Relaxed structures from a DFT study of the gas-phase protolysis Zr(N(CH3)2)4 + CH3OH → Zr(N(CH3)2)3(CH3O) + HN(CH3)2

They can include metastable forms and fragments. Learned potentials proposed many of the starting structures.

A free molecule (7 C, 21 H, 3 N, 1 O and 1 Zr atoms, singlet), relaxed in ωB97X-D3(BJ):
33
pbc="F F F"
Zr -0.137 -0.074 0.207
C -0.732 -2.566 -1.26
H -0.053 -3.108 -1.948
H -1.753 -2.969 -1.407
H -0.425 -2.83 -0.23
N -0.673 -1.13 -1.455
C -1.085 -0.711 -2.776
H -0.434 -1.139 -3.565
H -2.124 -1.023 -3.004
H -1.034 0.386 -2.858
C 2.347 0.143 1.782
H 1.541 0.675 2.323
H 3.168 0.872 1.631
H 2.722 -0.651 2.458
N 1.853 -0.388 0.526
C 2.851 -1.117 -0.224
H 2.414 -1.508 -1.156
H 3.256 -1.975 0.351
H 3.711 -0.473 -0.498
C 0.545 2.995 -0.374
H 0.406 3.78 0.396
H 1.578 2.621 -0.295
H 0.439 3.485 -1.363
N -0.391 1.906 -0.212
C -1.779 2.321 -0.287
H -2.031 2.76 -1.273
H -2.038 3.068 0.49
H -2.452 1.454 -0.139
C -1.96 -0.971 2.864
H -2.462 -1.943 2.702
H -2.741 -0.216 3.068
H -1.331 -1.061 3.768
O -1.196 -0.614 1.757

The products' complex (9 C, 28 H, 4 N, 1 O and 1 Zr atoms, singlet), relaxed in ωB97X-D3(BJ):
43
pbc="F F F"
Zr -0.244 0.145 0.082
C 2.829 0.061 -0.574
H 3.601 -0.63 -0.176
H 3.355 0.986 -0.889
H 2.41 -0.405 -1.482
N 1.783 0.327 0.385
C 2.262 0.96 1.593
H 1.42 1.168 2.279
H 2.763 1.928 1.391
H 2.987 0.327 2.146
C 0.86 -3.017 0.207
H 0.95 -4.043 0.61
H 1.863 -2.568 0.166
H 0.461 -3.055 -0.815
N 0.003 -2.164 1.035
C 0.468 -2.103 2.425
H 0.534 -3.104 2.889
H 1.467 -1.645 2.44
H -0.219 -1.471 3.004
C 0.386 3.185 -0.775
H 0.433 3.503 -1.838
H 1.402 2.894 -0.467
H 0.096 4.081 -0.187
N -0.528 2.085 -0.58
C -1.878 2.415 -0.99
H -2.298 3.266 -0.416
H -1.934 2.684 -2.065
H -2.554 1.554 -0.836
C -0.408 -0.441 -2.908
H -1.224 -0.028 -3.536
H 0.35 0.354 -2.803
H 0.057 -1.273 -3.478
N -0.882 -0.864 -1.608
C -1.941 -1.84 -1.692
H -2.796 -1.478 -2.3
H -2.342 -2.072 -0.69
H -1.608 -2.797 -2.149
C -2.206 1.152 2.334
H -1.893 2.171 2.039
H -2.024 1.042 3.42
H -3.297 1.072 2.169
O -1.518 0.169 1.611
H -0.943 -2.532 1.031

The reactants' complex (9 C, 28 H, 4 N, 1 O and 1 Zr atoms, singlet), relaxed in ωB97X-D3(BJ):
43
pbc="F F F"
Zr -0.086 0.075 0.019
C -2.411 0.777 2.083
H -3.101 1.597 1.794
H -2.458 0.698 3.189
H -2.819 -0.158 1.667
N -1.064 1.01 1.605
C -0.531 2.271 2.083
H -0.443 2.292 3.189
H 0.474 2.452 1.666
H -1.164 3.132 1.787
C 2.577 -0.145 1.599
H 3.466 0.464 1.331
H 1.949 0.467 2.269
H 2.946 -1.01 2.189
N 1.825 -0.556 0.435
C 2.606 -1.335 -0.499
H 3.487 -0.775 -0.875
H 1.995 -1.615 -1.373
H 2.988 -2.275 -0.048
C -0.616 -1.039 -2.788
H 0.302 -0.437 -2.885
H -1.368 -0.604 -3.478
H -0.392 -2.063 -3.154
N -1.079 -1.044 -1.414
C -2.321 -1.77 -1.268
H -2.673 -1.741 -0.225
H -2.217 -2.839 -1.552
H -3.125 -1.349 -1.906
C 1.727 2.301 -1.429
H 1.823 3.336 -1.036
H 1.897 2.36 -2.525
H 2.541 1.7 -0.994
N 0.451 1.714 -1.107
C -0.663 2.462 -1.652
H -0.696 3.504 -1.274
H -1.622 1.986 -1.378
H -0.633 2.512 -2.761
C -0.152 -3.046 1.283
H 0.93 -2.946 1.462
H -0.311 -3.339 0.237
H -0.585 -3.808 1.95
O -0.815 -1.79 1.453
H -0.641 -1.426 2.331
